Experiment gives AlN (F-43m) a band gap of 5.34 eV (zinc blende, indirect). AlN (space group F-43m) was studied in PBE0@PBE, where its computed VBM–CBM gap equals 5.22 eV.
Within WC, NiAs-type titanium(II) sulfide is found to have a DOS within ~0.2 eV of EF of 0.594 states/eV per atom and a mean magnitude of the group velocity on the Fermi surface of 2.764 10⁵ m/s.
Within GGA-PBEsol, ZrVC (space group #160) (on the lattice of ZrTiC) is found to have a DOS within ~0.2 eV of EF of 0.930 states/eV per atom, a mean magnitude of the group velocity on the Fermi surface of 2.685 10⁵ m/s, an unscreened plasma energy averaged over polarisation directions of 3.864 eV, an ωp (basal plane) of 3.788 eV, a ħω_p,c of 4.011 eV and an orientation-averaged ρλ product of 10.68 10⁻¹⁶ Ω m².
In the lab, unstrained InP (sphalerite, F-43m) shows a band gap of 1.35 eV (at Γ). zincblende indium(III) phosphide (+0.75% biaxial strain in the (111) plane) was studied in HSE06@PBE, where its computed VBM–CBM gap equals 1.20 eV.